Computed values

formula, symmetry, functional, result
CoHfSc₂, "Pnma, no. 62", DFT (r2SCAN), plasma frequency 2.08 eV; rms Fermi velocity 1.84 ×10⁵ m/s; resistivity times mean free path 22.9 ×10⁻¹⁶ Ω m²; lowest plasma frequency 1.60 eV; highest plasma frequency 2.54 eV; resistivity times mean free path along best axis 16.3 ×10⁻¹⁶ Ω m²
CaF₇Nb, "P2₁/m, no. 11", DFT (r2SCAN), "electrons per atom (filled shells, Nb 4d) 2.1; band centre from the valence band top (filled shells, Nb 4d) -3.85 eV; electrons per atom (filled shells, F 2p) 5.6; band centre from the valence band top (filled shells, F 2p) -1.97 eV"